DFT results

At the r²SCAN level, AlLi5Mg2P4 (I-42m) shows an electronic dielectric constant of 6.35, a frequency of the lowest Γ-point optical mode of 184 cm-1, a highest zone-centre vibrational frequency including the LO shift of 475 cm-1 and an average frequency of the IR-active modes of 315 cm-1. According to PBEsol+U, PdS4U2 (Fdd2) has an electronic dielectric constant of 14.63, a min. optical phonon freq. of 57 cm-1, a highest zone-centre vibrational frequency including the LO shift of 332 cm-1, a largest principal refractive index of 4.31 and a mean Born dynamical charge on Pd of -1.42 e.